Simulation summary

Compound, Symmetry, Case, Theory, Remark, Three-axis average of the transverse orbital MR at a field-mean free path product of 100 T nm [%], Three-axis average of the transverse orbital MR at a field-mean free path product of 1000 T nm [%], "Orbital contribution to the longitudinal magnetoresistance at Bλ = 100 T nm, averaged over x, y and z [%]", "Orbital contribution to the longitudinal magnetoresistance at Bλ = 1000 T nm, averaged over x, y and z [%]"
LaPd2Ga, Pnma, "r2SCAN structure, axes c < b < a", r²SCAN with spin–orbit coupling + Boltzmann transport with a constant mean free path, not checked against measurements, 4.5, 90, 1.1, 17